crystal & symmetry & functional & result \\
\hline
Al$_{2}$CrW & P4mm & r2SCAN meta-GGA & shortest W–Cr distance 2.55 Å; shortest Cr–Al distance 2.62 Å; d$_{NN}$(Al–Al) 2.69 Å \\
Zn$_{3}$AuPd$_{4}$La$_{2}$ & P$\bar{4}$m2 & r2SCAN meta-GGA & shortest Pd–Zn distance 2.48 Å; shortest Pd–Au distance 2.71 Å; shortest La–Pd distance 3.15 Å \\
ordered Hf$_{0.5}$Zr$_{1.5}$PbC & P3m1 & r2SCAN meta-GGA & shortest Hf–C distance 2.28 Å; shortest Zr–C distance 2.31 Å; shortest Hf–Pb distance 3.15 Å; shortest Zr–Pb distance 3.17 Å \\
Mn$_{3}$NiLi$_{3}$O$_{8}$ & P$\bar{1}$ & r2SCAN+U & shortest Mn–O distance 1.90 Å; shortest Ni–O distance 2.03 Å; shortest Li–O distance 2.04 Å \\
Ni$_{2}$Ti$_{3}$Zr$_{2}$ & C2/m & r2SCAN meta-GGA & shortest Ti–Ni distance 2.34 Å; shortest Zr–Ni distance 2.77 Å \\
YKCs$_{2}$Cl$_{6}$ & P2$_{1}$/c & r2SCAN+rVV10 & shortest Y–Cl distance 2.63 Å; shortest K–Cl distance 2.99 Å; shortest Cs–Cl distance 3.48 Å \\
Ga$_{2}$ZnPd$_{4}$Ca & R$\bar{3}$m & r2SCAN meta-GGA & shortest Pd–Zn distance 2.45 Å; shortest Pd–Ga distance 2.55 Å; shortest Ca–Pd distance 3.03 Å \\
ZnAl4 & I4/m & r2SCAN meta-GGA & d$_{NN}$(Al–Al) 2.80 Å; shortest Zn–Al distance 2.81 Å \\
SnTmRbBr$_{6}$ & P312 & r2SCAN+rVV10 & shortest Tm–Br distance 2.76 Å; shortest Sn–Br distance 2.96 Å; shortest Rb–Br distance 3.37 Å \\
RhYB$_{4}$ & I4/mmm & r2SCAN meta-GGA & d$_{NN}$(B–B) 1.69 Å; shortest Rh–B distance 2.19 Å; shortest Y–B distance 2.86 Å \\
C$_{11}$H$_{15}$N$_{3}$O$_{5}$ & P$\bar{1}$ & r2SCAN+rVV10 & shortest H–N distance 1.02 Å; shortest H–O distance 1.03 Å; shortest C–H distance 1.08 Å; shortest C–O distance 1.22 Å; shortest C–N distance 1.33 Å; d$_{NN}$(C–C) 1.38 Å \\
Al$_{4}$Pt$_{3}$Pd & R3 & r2SCAN meta-GGA & shortest Pt–Al distance 2.58 Å; shortest Pd–Al distance 2.59 Å \\
ScHf4Zn5 & P4/mmm & r2SCAN meta-GGA & shortest Hf–Zn distance 2.84 Å; shortest Sc–Zn distance 2.86 Å \\
Co5Ni3 & I-4m2 & r2SCAN meta-GGA & shortest Co–Ni distance 2.44 Å; d$_{NN}$(Ni–Ni) 2.44 Å; d$_{NN}$(Co–Co) 2.45 Å \\
Ga$_{4}$ZnIr$_{3}$La$_{2}$ & P$\bar{4}$m2 & r2SCAN meta-GGA & shortest Ir–Ga distance 2.53 Å; shortest Zn–Ga distance 2.53 Å; shortest La–Ir distance 3.22 Å \\
Hf2Zr2C3O & R-3m & r2SCAN meta-GGA & shortest Zr–C distance 2.25 Å; shortest Hf–C distance 2.30 Å; shortest Zr–O distance 2.39 Å \\
Zn$_{2}$CuSr & R$\bar{3}$m & r2SCAN meta-GGA & shortest Cu–Zn distance 2.50 Å; shortest Sr–Zn distance 3.16 Å \\
ZnAu$_{2}$Zr & Fm$\bar{3}$m & r2SCAN meta-GGA & shortest Au–Zn distance 2.85 Å; shortest Zr–Au distance 2.85 Å \\
C$_{10}$H$_{8}$N$_{4}$O$_{3}$S & P2$_{1}$ & r2SCAN+rVV10 & shortest H–N distance 1.02 Å; shortest C–H distance 1.08 Å; shortest C–O distance 1.22 Å; shortest C–N distance 1.32 Å; d$_{NN}$(N–N) 1.36 Å; d$_{NN}$(C–C) 1.38 Å \\
PdAcSb & P6$_{3}$/mmc & r2SCAN+rVV10 & shortest Pd–Sb distance 2.70 Å; shortest Ac–Pd distance 3.45 Å \\
SnGa$_{4}$Se$_{7}$ & Pmn2$_{1}$ & r2SCAN+rVV10 & shortest Ga–Se distance 2.34 Å; shortest Sn–Se distance 2.76 Å \\
Ba2ScPd4Sn3 & P-4m2 & r2SCAN meta-GGA & shortest Pd–Sn distance 2.69 Å; shortest Sc–Pd distance 2.77 Å; shortest Ba–Sn distance 3.56 Å \\
IrNi$_{2}$La & R$\bar{3}$m & r2SCAN meta-GGA & shortest Ni–Ir distance 2.45 Å; shortest La–Ni distance 2.68 Å \\
Sn$_{5}$Mg$_{4}$Ca & P4/mmm & r2SCAN meta-GGA & shortest Mg–Sn distance 3.12 Å; shortest Ca–Sn distance 3.38 Å \\
SrPdN & P42/mmc & r2SCAN meta-GGA & shortest Pd–N distance 1.93 Å; shortest Sr–N distance 2.69 Å \\
AuY$_{7}$Se$_{5}$ & Cmcm & r2SCAN+rVV10 & shortest Y–Se distance 2.80 Å; shortest Y–Au distance 2.96 Å \\
NiYCsCl$_{6}$ & P312 & r2SCAN+U+rVV10 & shortest Ni–Cl distance 2.43 Å; shortest Y–Cl distance 2.63 Å; shortest Cs–Cl distance 3.42 Å \\
CuSr$_{2}$Ge$_{2}$Si & Fmmm & r2SCAN meta-GGA & shortest Cu–Si distance 2.31 Å; shortest Cu–Ge distance 2.39 Å; shortest Sr–Ge distance 3.32 Å; shortest Sr–Si distance 3.34 Å \\
Mg$_{5}$Sr$_{2}$Si$_{3}$ & P4mm & r2SCAN meta-GGA & d$_{NN}$(Si–Si) 2.42 Å; shortest Mg–Si distance 2.67 Å; shortest Sr–Si distance 3.40 Å \\
Yb2NpO6 & P42/mnm & r2SCAN meta-GGA & shortest Np–O distance 2.07 Å; shortest Yb–O distance 2.22 Å \\
TaZrO$_{4}$ & I4$_{1}$md & r2SCAN meta-GGA & shortest Ta–O distance 2.01 Å; shortest Zr–O distance 2.08 Å \\
ReSbOF$_{10}$ & Cmmm & r2SCAN+rVV10 & shortest Re–O distance 1.65 Å; shortest Re–F distance 1.81 Å; shortest Sb–F distance 1.87 Å \\